Calculated properties

the aqueous cleavage of the Ge-Ge bond of GeH(OH)2-GeH3 (a cluster model of germanium) by F⁻ with NH4⁺, 3 further explicit waters, etchant at 1 mol/L, its parts already together, an alternative to the lowest path found, associative path by LC-ωPBE-D3(BJ)/SMD//B3LYP-D4 (remark: this method missed its lab check; ωB97M-V's barriers for Ge and SiGe are far above those from measured etch rates) → largest free energy barrier at 25 °C measured from the reactants or any preceding minimum 139.2 kJ/mol
GeH(GeH<sub>3</sub>)(OH)-GeH<sub>3</sub> germanium cluster model with its Ge-Ge bond oxidized by H<sub>2</sub>O<sub>2</sub> and NH<sub>3</sub> in aqueous solution, microsolvated by 3 additional waters, 1 M etchant with its components preassociated, oxidation in a single step by ωB97M-V/SMD//B3LYP-D4 (remark: this method missed its lab check; ωB97M-V's barriers for Ge and SiGe are far above those from measured etch rates) → largest free energy barrier at 25 °C measured from the reactants or any preceding minimum 113.6 kJ/mol, log₁₀(k<sub>TST</sub>/s⁻¹) per bond (25 °C, [preassociated etchant] = 1 M) -7.1
aqueous HF/H<sub>3</sub>O⁺ cleavage of the Ge–Ge bond in GeH(OH)<sub>2</sub>–GeH<sub>3</sub>, a cluster model for germanium, microsolvated by 3 additional H2O, c(preassociated etchant) = 1 mol/L, associative path by ωB97M-V/C-PCM//B3LYP-D4 (remark: this method missed its lab check; ωB97M-V's barriers for Ge and SiGe are far above those from measured etch rates) → effective activation Gibbs energy at 25 °C (maximum rise above the lowest preceding minimum, reactants and off-path minima included) 181.1 kJ/mol, log₁₀(k<sub>TST</sub>/s⁻¹) per bond (25 °C, [preassociated etchant] = 1 M) -18.9
wet hydrolysis step breaking the Si–C bond of SiF<sub>3</sub>–C<sub>2</sub>H<sub>5</sub>, a low-k film cluster model with or without prior plasma exposure, model with 3 extra explicit waters, reacting associatively in pure water by PBE0-D3(BJ)/SMD//B3LYP-D4 (remark: this method missed its lab check) → largest free energy barrier at 25 °C measured from the reactants or any preceding minimum 144.0 kJ/mol, per-bond log10 TST rate (rate in s⁻¹) in water alone at T = 25 °C -12.4
aqueous cleavage of the Si-O bond of SiF3-OAl(OH)3⁻ (a cluster model of a silicate of Al) by water (helped by H3PO4), explicit solvation by 3 further H2O, 1 mol dm⁻³ etchant, by an associative mechanism by r2SCAN-D4/SMD//B3LYP-D4 (remark: this method missed its lab check; the vibrations don't confirm a saddle; the metal has fewer neighbors than in many solids, so may react far more easily than its film; the metal may hold too few waters; forms with a further bridge, which can be much lower, were left out) → largest free energy barrier at 25 °C measured from the reactants or any preceding minimum 41.0 kJ/mol, log10 k (Eyring, per bond, k in s⁻¹, 25 °C, 1 M etchant) 5.6
Zr-O bond-breaking reaction in wet etching of Zr silicate by aqueous H<sub>3</sub>PO<sub>4</sub> (cluster model ZrF<sub>3</sub>-OSi(OH)<sub>3</sub>), 3 additional explicit water molecules, 1 M etchant, alternative to the lowest pathway found, incoming group binds to the metal first by PBE0-D3(BJ)/SMD//B3LYP-D4 (remark: this method missed its lab check; the metal has fewer neighbors than in many solids, so may react far more easily than its film; the metal may hold too few waters; ωB97M-V's barriers on metals are below measured ones; forms with a further bridge, which can be much lower, were left out) → largest free energy barrier at 25 °C measured from the reactants or any preceding minimum 36.2 kJ/mol
aqueous cleavage of the Si-N bond of SiCl(OH)2-NHSiH3 (a cluster model of nitride with leftover Cl) by HO2⁻ (keeping its O-O bond), explicit solvation by 3 further H2O, 1 mol dm⁻³ etchant, by an associative mechanism by LC-ωPBE-D3(BJ)/SMD//B3LYP-D4 (remark: this method missed its lab check; ωB97M-V's Si-N barriers are far below those from measured etch rates) → largest free energy barrier at 25 °C measured from the reactants or any preceding minimum 54.4 kJ/mol, log10 k (Eyring, per bond, k in s⁻¹, 25 °C, 1 M etchant) 3.3
Si(OH)<sub>3</sub>-H + H<sub>2</sub>O<sub>2</sub> + F⁻ reaction in water oxidizing the Si-H bond, 3 additional explicit solvent waters, etchant standard state 1 mol/L, etchant pieces together from the start, non-lowest alternative, multistep oxidation by DLPNO-CCSD(T)/CBS//B3LYP-D4 plus ωB97M-V/SMD solvation (remark: this method missed its lab check) → largest free energy barrier at 25 °C measured from the reactants or any preceding minimum 95.2 kJ/mol
the aqueous cleavage of the Ge-N bond of GeF3-NH2 (a cluster model of the oxidised surface of a nitride of Ge) by F⁻, 3 further explicit waters, etchant at 1 mol/L, associative path by ωB97M-V/SMD//B3LYP-D4 (remark: this method missed its lab check) → largest free energy barrier at 25 °C measured from the reactants or any preceding minimum 72.2 kJ/mol, log10 k (Eyring, per bond, k in s⁻¹, 25 °C, 1 M etchant) 0.1
aqueous HF + H<sub>3</sub>O⁺ etch step on an oxidized Hf nitride surface (cluster HfF<sub>3</sub>-NHHf(OH)<sub>3</sub>, Hf-N bond broken), 3 additional explicit water molecules, 1 M preassociated etchant, incoming ligand binds to the metal first by ωB97M-V/SMD//B3LYP-D4 (remark: this method missed its lab check; the metal has fewer neighbors than in many solids, so may react far more easily than its film; the metal may hold too few waters; ωB97M-V's barriers on metals are below measured ones; forms with a further bridge, which can be much lower, were left out) → largest free energy barrier at 25 °C measured from the reactants or any preceding minimum 48.7 kJ/mol, log₁₀(k<sub>TST</sub>/s⁻¹) per bond (25 °C, [preassociated etchant] = 1 M) 4.3
Si-H bond cleavage in SiH(CH<sub>3</sub>)<sub>2</sub>-H, a cluster model of H-rich SiC or SiCO, by aqueous OH⁻, explicit solvation by 3 further H2O, 1 mol dm⁻³ etchant, by an associative mechanism by PBE0-D3(BJ)/SMD//B3LYP-D4 (remark: this method missed its lab check) → largest free energy barrier at 25 °C measured from the reactants or any preceding minimum 77.0 kJ/mol, log10 k (Eyring, per bond, k in s⁻¹, 25 °C, 1 M etchant) -0.7
aqueous Zr-O scission with HF as the etching species (Zr(OH)<sub>3</sub>-OZr(OH)<sub>3</sub> cluster for ZrO<sub>2</sub>), 2 additional explicit water molecules, 1 M etchant, alternative to the lowest pathway found, incoming group binds to the metal first by LC-ωPBE-D3(BJ)/SMD//B3LYP-D4 (remark: this method missed its lab check; the metal has fewer neighbors than in many solids, so may react far more easily than its film; the metal may hold too few waters; ωB97M-V's barriers on metals are below measured ones; forms with a further bridge, which can be much lower, were left out) → largest free energy barrier at 25 °C measured from the reactants or any preceding minimum 49.7 kJ/mol
cleavage of the Ge-H bond of GeH<sub>2</sub>(GeH<sub>3</sub>)-H (a cluster model of germanium) by OH⁻ with N(CH<sub>3</sub>)<sub>4</sub>⁺ in aqueous solution, direct mechanism with no adduct intermediate, 3 additional explicit waters, preformed etchant complex at 1 mol/L by ωB97M-V/SMD//B3LYP-D4 (remark: this method missed its lab check; rough, as its top isn't a saddle; ωB97M-V's barriers for Ge and SiGe are far above those from measured etch rates) → largest free energy barrier at 25 °C measured from the reactants or any preceding minimum 111.0 kJ/mol, log₁₀(k<sub>TST</sub>/s⁻¹) per bond (25 °C, [preassociated etchant] = 1 M) -6.6
Si–H hydrolysis step for Si(SiH<sub>3</sub>)(OH)<sub>2</sub>-H in water, facilitated by NH<sub>3</sub> (silicon cluster model), 3 additional explicit waters, etchant concentration 1 mol/L, associative mechanism, alternative to the lowest-energy path located by LC-ωPBE-D3(BJ)/SMD//B3LYP-D4 (remark: this method missed its lab check) → largest free energy barrier at 25 °C measured from the reactants or any preceding minimum 71.3 kJ/mol
aqueous Sc-O scission with the HF/H<sub>3</sub>O⁺ pair as the etchant (ScCl<sub>2</sub>(H<sub>2</sub>O)-OSc(OH)<sub>2</sub>(H<sub>2</sub>O) cluster for Sc<sub>2</sub>O<sub>3</sub>), 3 additional H2O treated explicitly, pre-associated etchant at 1 mol dm⁻³, initial addition of the new group to the metal as an alternative to the lowest route found by LC-ωPBE-D3(BJ)/SMD//B3LYP-D4 (remark: this method missed its lab check; the metal has fewer neighbors than in many solids, so may react far more easily than its film; the metal may hold too few waters; ωB97M-V's barriers on metals are below measured ones; forms with a further bridge, which can be much lower, were left out) → largest free energy barrier at 25 °C measured from the reactants or any preceding minimum 53.6 kJ/mol
SiH<sub>3</sub>-OH + H2O (H<sub>3</sub>PO<sub>4</sub>-assisted) in water, Si-O bond cleavage, explicit solvation by 3 further H2O, 1 mol dm⁻³ etchant, by an associative mechanism by ωB97M-V/SMD//B3LYP-D4 (remark: this method missed its lab check) → largest free energy barrier at 25 °C measured from the reactants or any preceding minimum 57.1 kJ/mol, log10 k (Eyring, per bond, k in s⁻¹, 25 °C, 1 M etchant) 2.8, base-10 logarithm of the second-order rate constant per bond in L/(mol·s) from the Eyring equation at 25 °C and infinite dilution 2.8